Calculated properties

compound & space group & system & functional & remark & electron effective mass [m_e] \\
\hline
ScInGa$_2$O$_6$ & No. 8 & +2% (001) biaxial strain & GGA-PBEsol & - & 0.29 \\
Sc2O3 & R-3c & at 4 GPa & GGA-PBE & - & 1.67 \\
MgPb$_3$S$_2$Se$_2$ & No. 8 & - & GGA-PBEsol & - & 0.22 \\
ScB$_2$N$_3$ & No. 38 & using the AlB$_2$N$_3$ cell parameters & revPBE & - & 0.60 \\
LiPSe$_2$ & No. 9 & - & GGA-PBE & doubtful & 0.39 \\
ScSi$_2$NbO$_8$ & No. 119 & - & LAK & - & 2.29 \\
Ca$_2$WTeO$_8$ & No. 82 & - & r²SCAN & - & 1.17 \\
YSc$_6$InN$_8$ & No. 25 & - & GGA-PBE & doubtful: the gap is so narrow that the bands may be inverted & 0.27 \\